Simulation summary

isolated Ti(ads) on biaxially strained Cu(100) (ε = −1.5%, compressive); transition-state theory on r2SCAN+rVV10 (remark: not checked against measurements); rate per path of hopping in the easiest direction (25 °C): 2.7e+06 s⁻¹; rate per path of hopping in the easiest direction (100 °C): 4.6e+07 s⁻¹; rate per path of hopping in the easiest direction (250 °C): 1.1e+09 s⁻¹; rate per path of hopping in the easiest direction (400 °C): 6.8e+09 s⁻¹